α′-Ga2S3 (Cc) | HSE | calculated largest gap near E_F: 2.921 eV | calculated energy of the lowest unoccupied state relative to the highest occupied state: 2.921 eV [expt.: band gap 3.2 eV]
TcP3 (Pnma), (010)-oriented surface, 7.7 Å film | HSE (remark: doubtful: it includes the strain energy of another functional's geometry) | surface energy: 1.75 J/m2
In5Ga2P5As2 (Cm), neutral As vacancy (next to 3 Ga and 1 In), 42-atom cell | HSE (remark: doubtful) | total spin magnetic moment of the cell: 0.000 μB | largest local spin magnetic moment μ_spin: 0.000 μB
MgHg2ZnS4 (R3m), (11-20)-oriented surface, 4.0 Å film | r²SCAN | ionization energy: 6.14 eV
CaHfIrGa (F-43m) | HSE | directionally averaged hole effective mass (harmonic mean): 0.483 m_0 | shear modulus (VRH average): 60.36 GPa | Hill-averaged Young's modulus: 157.4 GPa | elastic stiffness c11: 194.2 GPa | elastic stiffness c12: 103.8 GPa | elastic stiffness c44: 73.26 GPa
Hf3S2SeTe3 (R3), ultrathin sheet, 1 layer | mBEEF | calculated band gap: 0.22 eV
Au5Cu (Cmmm), (010)-oriented surface, 12.2 Å film | SOGGA (remark: doubtful: it includes the strain energy of another functional's geometry) | surface energy: 1.24 J/m2
Ti4CO (I4_1md), (110)-oriented surface, 4.9 Å film | SOGGA | vacuum work function: 3.28 eV
TiCu2Sb (P4/mmm) | SG4 | density of states N(E) averaged over approximately E_F ± 0.4 eV: 0.492 states/eV per atom
Ba3Ga2Si4 (C2/m) | PET-OMat-S (machine-learned potential) (remark: without LO-TO splitting) | top zone-centre optical mode: 380 cm-1
La2GeS5 (Pbam) | SevenNet-l3i5 (machine-learned potential) (remark: without LO-TO splitting) | top zone-centre optical mode: 318 cm-1
Ni3Pt4In (Pmmm) | r²SCAN | cell length a: 3.695 Å | b-axis lattice constant: 3.931 Å | c-axis lattice parameter: 7.814 Å | density: 15.67 g/cc | average distance from each atom to its closest neighbor: 2.633 Å | mean separation ⟨d⟩ between nickel and its 12 closest neighbors: 2.703 Å
In2GaP2As (I-4m2), (100) surface, 4.1 Å film | HSEsol (remark: doubtful: it includes the strain energy of another functional's geometry) | surface energy: 0.58 J/m2
Sc4RhNi2Zn (R-3m), Ag atom occupying a Rh lattice site, 1 in 4 | PET-OMAD-S (machine-learned potential) | ΔE_sub: 1.61 eV
FeRh4PtGa2 (P4/mmm) | GGA-PBEsol | cell length a: 3.935 Å | c-axis lattice parameter: 7.006 Å | density: 12.27 g/cc | average distance from each atom to its closest neighbor: 2.605 Å | mean separation ⟨d⟩ between platinum and its 12 closest neighbors: 2.725 Å
Li2Tl (Cmcm), Cd atom occupying a Tl lattice site, 1 in 12 | MS-PBEl (remark: doubtful: it includes the strain energy of another functional's geometry) | ΔE_sub: 0.19 eV
HfSnGe2O8 (Imm2) | r²SCAN+D3(BJ) | formation enthalpy: -2.29 eV atom⁻¹
In5P2Sb3 (Immm), (010) surface, 11.5 Å film | GGA-PBEsol | surface energy: 0.29 J/m2
SrMg4Ga2 (Cmmm), (100)-oriented surface, 11.3 Å film | optB88-vdW (remark: doubtful: it includes the strain energy of another functional's geometry) | surface energy: 0.89 J/m2
SnMoTe4 (P-6m2), neutral Te-on-Sn antisite, 24-atom cell | HSE12s | density of states N(E) averaged over approximately E_F ± 0.4 eV: 0.311 states/eV per atom
La2Rh4GaSn3 (P-4m2), neutral Rh vacancy (site 2 of 3), 30-atom cell | r²SCAN | mean outward relaxation of the nearest neighbours around the defect: -0.221 Å | largest host-atom relaxation distance: 0.271 Å
CuAu-ordered CuInS2 (P-4m2), Pd substituting for In, 1 in 8 | PBEsol+DMFT | largest long-lived d-shell local moment in the paramagnetic state: 0.062 μB | maximum equal-time d-shell moment: 0.586 μB
NiTe (R3m), (11-20) surface, 10.3 Å film | r²SCAN | vacuum work function: 4.76 eV
LaInAl (P-6m2), (11-20) surface, 11.9 Å film | GGA-PBEsol | density of states N(E) averaged over approximately E_F ± 0.2 eV: 0.724 states/eV per atom